DFT results

tetragonal rutile O2V (001) surface, 7.0 Å slab / PBEsol / work function 4.7 eV [expt.: O2V (P21/c): work function 4.81 eV]